bcc chromium metal | HSE06 | density of states within about 0.4 eV of the Fermi energy 0.431 states/eV per atom